Co₁₆NbTi [C2/m] | mBEEF (remark: doubtful) | density of electronic states g(E) within roughly 0.4 eV on either side of the Fermi level 0.635 states/eV per atom | spin polarisation in the vicinity of the Fermi level -52.17 % | largest local magnetic moment (spin contribution) 1.676 μ_B
Ta2NbSbO10 [Pm] | PBEsol | static relative permittivity 13
Nb₂PtS₈Sn, v_S⁰ center (site 1 of 8) in a sheet, 36-atom supercell, referenced to the pure elements | r2SCAN | ΔE_f 1.7 eV
SrMg2O3 [Immm], (010) surface, 4.1 Å film | HISS+SOC | VBM depth below vacuum 6.4 eV
Ga3Al4As7 [Imm2], neutral As-on-Al antisite (site 1 of 2), 28-atom cell | r2SCAN | mean outward relaxation of the nearest neighbours around the defect 0.144 angstrom | max. displacement of host atoms 0.173 angstrom
AlMgNi₂(1 1 0) surface [Fm3̄m], 4.1 Å thick film | r2SCAN | WF 3.9 eV
Ge₄Sn₃ [R3̄m], Ga_Ge center (site 2 of 4), site fraction 1/24 | PET-OMAD-S (machine-learned potential) | energy of substitution 0.1 eV
Al₂C₂NbZr₃ [P3m1] | PBEsol | second-order elastic constant C33 242.8 GPa | second-order elastic constant C44 108.1 GPa | Poisson's ratio (Voigt–Reuss–Hill average) 0.218 | longitudinal sound velocity v_l (polycrystalline) 6.973 km/s | speed of sound (shear waves, polycrystal) 4.186 km/s | elastic-constant Debye temperature T_D 544.5 K